Calculated properties

Crystal	Case	Theory	Remark	Mean electronic dielectric constant
P21/c Hf₀.₅Zr₀.₅O₂ co-doped with 6.25% Gd and 6.25% Ga on the cation sublattice, charge-compensated by vacancies on 3.12% of O sites	stress-free, one quasi-random Hf14Zr14Gd2Ga2O62 cell	DFT (LDA)	not checked against measurements	5.00
polar orthorhombic (Pca21) ZrO2 with La on 6.25% of the cation sites, Ge on 3.12% of the cation sites and compensating vacancies on 1.56% of the O sites	stress-free, one quasi-random Zr29La2GeO63 cell	DFT (LDA)	not checked against measurements	5.41